Simulation summary

When the point defect Cl_O (4-fold site) in Ca5Ir3O12 in #189 (sublattice concentration 1/24) is calculated with SevenNet-l3i5 (machine-learned potential), the ΔE_sub is 1.60 eV. When the point defect Bi_Te (site 2 of 2) in Pt3SSe3Te2 in #8 (sublattice concentration 1/12) is calculated with HSE06+D3(BJ), the ΔE_sub is 0.09 eV. When As substituting for S (site 1 of 2) in KIrS2 in R3m (1 in 14) is calculated with r²SCAN+D3(BJ), the ΔE_sub is 1.72 eV. When the point defect Sc_In in Mg2AgInTe4 in #121 (sublattice concentration 1/5) is calculated with r2SCAN, the ΔE_sub is -1.71 eV. We ran HSE06 on the point defect Pb_Ga in LaY3Ga4 in #123 (sublattice concentration 1/16) and found that its ΔE_sub is 0.42 eV. We ran BLYP on the point defect Co_Cu (site 2 of 2) in enargite-type copper selenophosphate (sublattice concentration 1/12) (remark: doubtful: it includes the strain energy of another functional's geometry) and found that its ΔE_sub is 0.59 eV. When the point defect Ge_N (site 2 of 2) in cubic magnesium nitride (sublattice concentration 1/16) is calculated with r2SCAN, the ΔE_sub is 5.41 eV. When the point defect Al_Si in ordered Ti5Ge1.5Si1.5 in #189 (sublattice concentration 1/6) is calculated with HSE06, the ΔE_sub is 1.39 eV. When the point defect Cu_Ag in SrAgAl6 in #123 (sublattice concentration 1/4) is calculated with r2SCAN, the ΔE_sub is -0.46 eV. When the point defect Zr_Nb (8-fold site) in Nb5W4 in #139 (sublattice concentration 1/15) is calculated with SevenNet-l3i5 (machine-learned potential), the ΔE_sub is 0.46 eV. When the point defect Sb_Se (site 1 of 3) in CdHgSeTe in #156 (sublattice concentration 1/9) is calculated with WC (remark: doubtful: it includes the strain energy of another functional's geometry), the ΔE_sub is 1.44 eV. When the point defect Cd_In in In2GaAl4P7 in #44 (sublattice concentration 1/4) is calculated with PBEsol, the ΔE_sub is 1.01 eV.